Simulation summary

Li4AuCl3 in Pm-3m by EV93 → hole mass (harmonic mean over directions) 0.977 m_e
Ti5MoCo4 in P4/mmm, (110) in-plane biaxial strain of -0.75% by r2SCAN+rVV10 → volume 13.2 Å³ per atom
Au3Ag2 in C2/m, -2.4% biaxial strain in the (001) plane by SevenNet-l3i5 (machine-learned potential) → energy relative to the unstrained cell 5.594 meV/atom, mean in-plane stress, positive in tension -2.143 GPa
Al2Ga2N3P in Cm by r2SCAN+D3(BJ)-ATM → formation energy -0.80 eV per atom
GaAl6As5P2 in R3m by DFT-r2SCAN → density 3.575 g/cm³, mean distance to the nearest neighbour 2.418 Å, lattice constant a 3.973 Å, lattice constant c 68.12 Å, mean distance from the P site to its 4 nearest neighbours 2.401 Å
Ba2GaVO6 in Fm-3m by DFT-PBEsol → static dielectric constant 79.1
Mg5Se4Te in R3m by PET-OMat-S (machine-learned potential) (remark: without LO-TO splitting) → highest zone-center phonon frequency 318 cm⁻¹
Pb3SnS4 in C2/m, (001) in-plane biaxial strain of +1.5% by DFT-PBEsol → calculated band gap 0.00 eV
Na2LiInBr2Cl4 in P1 by DFT-PBEsol → volume 26.4 Å³ per atom
Cu2InGaSe4 in I-4 by DFT-r2SCAN → lattice constant a 5.680 Å, lattice constant c 12.49 Å, density 5.172 g/cm³, mean distance to the nearest neighbour 2.331 Å
K2HgSiSe4 in I-42m, -1.2% strain applied along the [001] axis by DFT-r2SCAN → volume 27.4 Å³ per atom
Cs2KCo3Se6 in C2/m, (100) in-plane biaxial strain of -1.2% by DFT-HSE06 → calculated smallest direct gap 1.759 eV, energy relative to the unstrained cell 2.058 meV/atom, mean in-plane stress, positive in tension -1.214 GPa
InSnCu4 in F-43m by DFT-r2SCAN (remark: doubtful) → density 8.989 g/cm³, mean distance to the nearest neighbour 2.658 Å
Cu2HfP2 in P-3m1, at 8 GPa by DFT-HSE06 → volume 14.6 Å³ per atom
Mg4RhNi in I422 by HISS → density of states within about 0.4 eV of the Fermi level 0.307 states/eV per atom
BeZnS2 in Pmc21 by DFT-PBEsol → lowest optical phonon at the zone centre (negative if imaginary) 79.48 cm⁻¹, mean electronic relative permittivity 5.755, mean lattice thermal conductivity at 300 K 24.07 W/(m K), mean lattice thermal conductivity at 300 K with a single isotope of each element 25.81 W/(m K), long-wavelength refractive index (mean over directions) 2.399
In6Sb2Se3S in Amm2 by TM → density of states within about 0.4 eV of the Fermi level 0.327 states/eV per atom
alpha-germanium telluride, +1.8% shear deformation between [11-20] and [1-100] by optPBE-vdW → energy relative to the unstrained cell 0.908 meV/atom, shear stress 0.568 GPa
B3NP2 in Imm2, uniaxial strain ∥ [001]: +3.6%, transverse dimensions constant by DFT (LDA) → calculated smallest direct gap 1.130 eV
Cu2ZnSiS2Te2 in C2, +1.5% biaxial strain in the (001) plane, other dimensions held by DD-r2SCANH → calculated smallest direct gap 1.730 eV
Au3TaSeTe3 in R3m by DFT-PBEsol → lowest optical phonon at the zone centre (negative if imaginary) 35.37 cm⁻¹
TiPtPdZn in I-4m2 by DFT-PBEsol (remark: without LO-TO splitting) → highest zone-center phonon frequency 250 cm⁻¹
SrZnSi2N4 in I-4 by evGW@r2SCAN → calculated band gap 3.62 eV
Sn4SiGe3 in Pmm2, +4.5% shear deformation between [001] and [100] by DFT-HSE06 → energy relative to the unstrained cell 7.579 meV/atom, shear stress 1.878 GPa